DFT results

compound; case; theory; remark; d(H–Ge) of the new bond in the product [Å]
otherwise clean Si(001)-2×1, with its top layer of Ge; "reaction C3H7* → H* + C3H6(g) (β-hydride elimination; the group's β H atom goes to a surface Ge atom that is two bonds from its site) at the two atoms of one dimer (Ge-C3H7 and Ge-H), 2.36 nm² cell"; r2SCAN+rVV10; a state with two lone dangling bonds may have a lower, spin-polarized form; 1.54